Within vdW-DF-cx, diantimony trisulfide [No. 166] is found to have a lowest optical phonon at the zone centre (negative if imaginary) of 62.24 cm⁻¹. Within DFT-PBEsol, InGa3O6 [R3] (-2.25% uniaxial strain along [0001]) is found to have a mean transverse strain of 0.539 %. hafnium titanate [No. 115] was studied in PW91, where its theoretical smallest direct gap equals 2.383 eV. Fe2Co2N [No. 123] (+1.6% (001) biaxial strain, out-of-plane dimension fixed) was studied in DFT (LDA), where its net magnetic moment equals 1.51 μB/atom.